r2SCAN gives Zr7Te12 (P3m1) a shear modulus of 27 GPa and a Young's modulus of 66 GPa.